Computed values

Calculations on the reaction O-H* + MoO2Cl2 → O-MoO2Cl* + HCl at a full inhibitor layer of aniline (bound by aniline + NH2* → C6H6N* + NH3; 3.8 per nm²), less one molecule per cell, on aminated (001) facet of monoclinic HfO2 with bridge sites occupied by NH2 at 3.8 groups/nm² and OH at 3.8 groups/nm² (at a gas pressure of 10 Pa, in a 1.06 nm² simulation cell) with transition-state theory on rev-vdW-DF2//r2SCAN+rVV10 (remark: not checked against measurements; from a constrained structure, not a true saddle; the slab has a lower form; the true top may be higher; with estimated vibrations) yield a log10 of the forward rate constant from the adsorbed state (s⁻¹) at 400 °C of 4.1. Calculations on the reaction O-H* + Mo(NMe2)4 → O-Mo(NMe2)3* + HNMe2 (Mo(NMe2)4 = tetrakis(dimethylamido)molybdenum) at a full inhibitor layer of bis(dimethylamino)dimethylsilane (bound by SiMe2(NMe2)2 + H* → SiC4H12N* + C2H7N; 2.1 per nm²), less one molecule per cell, on non-crystalline SiO2 with 4.1 surface OH groups per square nanometer (1.45 nm² supercell) with HSE06-D3(BJ)//r2SCAN+rVV10 (remark: not checked against measurements; one patch of a glass that a learned potential made; the reference layer relaxed to a lower form; the slab has a lower form) yield a transition-state energy relative to the separated reactants of -0.26 eV, a ΔE‡ (from the adsorbed state) of 0.58 eV, a reaction energy with the products still adsorbed, referenced to the separated reactants of -1.09 eV and a net reaction energy with reactants and products at infinite separation of -0.73 eV. Calculations on the reaction AlEt3 → C6H14Al* + H* (by C-H scission; AlEt3 = triethylaluminium) at a full inhibitor layer of butanethiol (bound by BuSH → C4H9S* + ½ H2; 6.1 per nm²), less one molecule per cell, on clean W(110) (at a gas pressure of 10 Pa, in a 1.48 nm² simulation cell) with transition-state theory on rev-vdW-DF2//r2SCAN+rVV10 (remark: not checked against measurements; from a constrained structure, not a true saddle; its electronic state is in doubt; the inhibitors move aside, over an unknown barrier; the reference layer relaxed to a lower form; the top may be a constrained point on the way into the layer; with estimated vibrations) yield an Arrhenius E_a of the reaction from the adsorbed state at 250 °C of 1.23 eV and a log10 of the forward rate constant from the adsorbed state (s⁻¹) at 250 °C of -1.7. Calculations on tricarbonyl(1,3-cyclohexadiene)ruthenium adsorbed on a full inhibitor layer of 3-hexyne (bound by hexyne → C6H9* + ½ H2; 2.8 per nm²), less one molecule per cell, on bare TiN(100) (1.78 nm² cell) with r2SCAN+rVV10 (remark: not checked against measurements) yield an E_ads of the molecule (negative = bound) of -0.93 eV. With RPBE//r2SCAN+rVV10, we obtain for an inhibitor layer of benzenethiol (bound by PhSH → C6H5S* + ½ H2) on clean Ru(0001) (1.57 nm² supercell) (remark: r2SCAN+rVV10 missed its lab check on layers' densities and losses) a reaction energy per additional molecule on increasing the coverage from 0 to 0.6 nm⁻² of -1.99 eV.